| compound | space group | case | expt. | functional | remark | result |
|---|---|---|---|---|---|---|
| VRuCoSi3 | R3m | +2% biaxial strain in the (0001) plane | - | DFT (r2SCAN) | doubtful: two programs disagree under PBEsol | lattice constant c 19.47 Å; density 5.726 g/cm³; mean distance to the nearest neighbour 2.342 Å; shortest distance from Si to its first shell of neighbours 2.258 Å; longest distance from Si to its first shell of neighbours 2.780 Å; strain normal to the (0001) plane -1.806 % |
| WMoZrO₈ | P3m1 | - | - | HSE06+D3 | doubtful: two programs disagree under rVV10 | lattice constant c 6.133 Å |
| Al₂AuNb | P4/mmm | +1% biaxial strain in the (100) plane | - | DFT (r2SCAN) | - | lattice constant c 3.795 Å; density 8.775 g/cm³; mean distance to the nearest neighbour 2.794 Å; shortest distance from Al to its first shell of neighbours 2.794 Å; longest distance from Al to its first shell of neighbours 2.928 Å; strain normal to the (100) plane -0.930 % |
| Ag₂LaCd | R3̄m | - | - | DFT (r2SCAN) | doubtful | lattice constant c 13.84 Å; mean distance from the Cd site to its 6 nearest neighbours 2.927 Å |
| Hf2O | Pnnm | - | - | DFT (r2SCAN) | - | lattice constant c 3.157 Å; density 13.55 g/cm³; mean distance to the nearest neighbour 2.262 Å; mean distance from Hf to its 3 nearest neighbours 2.268 Å |
| LuSb2O4Cl | P4/mmm | +0.8% biaxial strain in the (100) plane | - | DFT (r2SCAN) | - | lattice constant c 8.825 Å; density 6.937 g/cm³; mean distance to the nearest neighbour 2.316 Å; shortest distance from Sb to its first shell of neighbours 2.145 Å; longest distance from Sb to its first shell of neighbours 2.159 Å; strain normal to the (100) plane -0.593 % |
| In₂Pd | I4/mcm | +1.6% biaxial strain in the (100) plane | - | DFT (r2SCAN) | - | lattice constant c 5.793 Å; density 8.976 g/cm³; mean distance to the nearest neighbour 2.825 Å; shortest distance from In to its first shell of neighbours 2.825 Å; longest distance from In to its first shell of neighbours 3.684 Å; strain normal to the (100) plane -2.067 % |
| ZrSiC₂ | P6₃mc | - | - | DFT-PBEsol | doubtful | lattice constant c 10.84 Å |
| ordered In₀.₅Ga₀.₅P₀.₂₅As₀.₇₅ | R3m | +1% biaxial strain in the (10-10) plane | - | DFT (r2SCAN) | - | lattice constant c 41.06 Å; density 5.131 g/cm³; mean distance to the nearest neighbour 2.498 Å; shortest distance from In to its first shell of neighbours 2.576 Å; longest distance from In to its first shell of neighbours 2.659 Å; strain normal to the (10-10) plane -0.656 % |
| GaPbTlF₆ | P3 | - | - | DFT-PBEsol | doubtful | lattice constant c 5.190 Å |
| Pb5Si3 | Amm2 | - | - | DFT (r2SCAN) | doubtful: two programs disagree under PBEsol | lattice constant c 14.29 Å |
| V₂HfBaO₈ | P3̄m1 | -1% biaxial strain in the (10-10) plane | - | DFT (r2SCAN) | - | lattice constant c 7.219 Å; density 4.606 g/cm³; mean distance to the nearest neighbour 1.815 Å; shortest distance from Ba to its first shell of neighbours 2.803 Å; longest distance from Ba to its first shell of neighbours 2.815 Å; strain normal to the (10-10) plane 0.846 % |
| 3R-MoS2 | R3m | -2% uniaxial strain along [1-100] | unstrained MoS2 (α (rhombohedral, hR3), R3m): a = 3.163, c = 18.37 Å | HSE06+D3 | doubtful: two programs disagree under rVV10 | lattice constant c 18.71 Å |
| 2H-barium nickelate | - | +0.75% biaxial strain in the (10-10) plane | unstrained BaNiO3 (two-layer hexagonal, P63/mmc): c = 4.83 Å | DFT (r2SCAN) | - | lattice constant c 4.815 Å; density 6.071 g/cm³; mean distance to the nearest neighbour 2.061 Å; shortest distance from Ba to its first shell of neighbours 2.821 Å; longest distance from Ba to its first shell of neighbours 3.032 Å; strain normal to the (10-10) plane -0.443 % |
| ordered Ba₀.₂₅Sr₀.₇₅NiSi | I4mm | +1.5% biaxial strain in the (100) plane | - | DFT (r2SCAN) | - | lattice constant c 18.41 Å; density 4.131 g/cm³; mean distance to the nearest neighbour 2.600 Å; shortest distance from Ni to its first shell of neighbours 2.274 Å; longest distance from Ni to its first shell of neighbours 2.288 Å; strain normal to the (100) plane -0.721 % |
| LaCu2BiO2Se2 | P4mm | +0.5% biaxial strain in the (100) plane | - | hybrid DFT (HSE06) | - | lattice constant c 8.961 Å; density 7.711 g/cm³; mean distance to the nearest neighbour 2.415 Å; shortest distance from O to its first shell of neighbours 2.300 Å; longest distance from O to its first shell of neighbours 2.398 Å; strain normal to the (100) plane -0.325 % |